DFT results

| compound | space group | method | result |
|---|---|---|---|
| LiCaAs | P4/nmm | HSE06 | calculated band gap 1.68 eV |
| KHBr$_4$ | Cm, #8 | r2SCAN | net magnetic moment 0.00 μB/atom |